PBEsol predicts that the lead zirconium tin oxide Pb3ZrSn2O9 (Cm, no. 8) (at the lattice parameters of Pb3ZrTi2O9) has a lowest ω_opt(Γ) (< 0 if imaginary) of -67.85 1/cm.